Simulation summary

When a regular Si–Si bond with an extra N near the interface of SiO₂ on Si₀.₇₅Ge₀.₂₅(001) strained to the silicon lattice (located in Si₀.₇₅Ge₀.₂₅, interface 1 at a distance of 1.6 Å) is calculated with TASK (remark: one site in one model; a metastable level in HSE06; its rebonding leaves an atom further out short of a bond; the same calculation in HSE06 missed its lab check), the transition level above valence band of Si0.75Ge0.25 (0/-1) is 0.30 eV.

When a Si vacancy with added 3 H near the interface of pseudomorphic Si0.75Ge0.25 on Si(001) (at a depth of 3.4 Å in the Si from interface 1) is calculated with r2SCAN (remark: one site in one model; one charge is only metastable; the same calculation in HSE06 missed its lab check), the transition level above valence band of Si0.75Ge0.25 (+1/0) is -0.23 eV.